Calculated properties

With an optimally tuned hybrid with spin-orbit coupling, we obtain for ZnGeAsP (I2_12_12_1) a calculated band gap of 1.6 eV.
Calculations on lithium thorium silicide (Li4Th3Si4) (Immm) with r2SCAN yield a magnetic moment of 0.0 μB per atom.
Calculations on a (010)-oriented surface of indium aluminum nitride (In2AlN3) (Cmc2_1) with PBEsol yield a surface energy of 1.6 J/m².
Calculations on Si3As4 (P-43m) with r2SCAN+rVV10 yield a lattice thermal conductivity along a at 300 K by the Boltzmann equation in r2SCAN of 20.46 W/(m K), a lattice thermal conductivity along b at 300 K by the Boltzmann equation in r2SCAN of 20.46 W/(m K), a lattice thermal conductivity along c at 300 K by the Boltzmann equation in r2SCAN of 20.46 W/(m K), a free path beyond which half of the heat is carried at 300 K by the Boltzmann equation in r2SCAN of 88.6 nm, a mean lattice thermal conductivity with one isotope of each element at 300 K by the Boltzmann equation in r2SCAN of 20.74 W/(m K) and a share of the heat-carrying phonons' scattering that is by four-phonon collisions at 300 K by the Boltzmann equation in r2SCAN of 5.2 %.